DFT results

Task: estimate the r2SCAN result for Co3Cu5 in P4/mmm, No. 123 (remark: the magnetic order is undecided).
Answer: magnetic moment 0.7 Bohr magnetons per atom

Q: What does r2SCAN give for Ba2Ag4O3 in Cmmm, No. 65?
A: The magnetic moment is 0.0 Bohr magnetons per atom.

Q: What does r²SCAN+rVV10 give for NiSe in C2/m?
A: The magnetic moment is 0.0 Bohr magnetons per atom.

Q: What does r²SCAN+rVV10 give for MnP2 in Pnnm, No. 58?
A: The magnetic moment is 0.0 Bohr magnetons per atom.

Task: estimate the r²SCAN+rVV10 result for La4NiSb5 in Cmcm, No. 63.
Answer: magnetic moment 0.0 Bohr magnetons per atom

Task: estimate the r²SCAN+rVV10 result for NiCuAuSe in P21/m, No. 11.
Answer: magnetic moment 0.0 Bohr magnetons per atom

Q: What does r²SCAN+rVV10 give for YP in P-6m2, No. 187?
A: The magnetic moment is 0.0 Bohr magnetons per atom.

Task: estimate the r²SCAN+U result for Ti3Ru2Ir3Si2O20 in Cmm2, No. 35 (remark: the magnetic order is undecided).
Answer: magnetic moment 0.0 Bohr magnetons per atom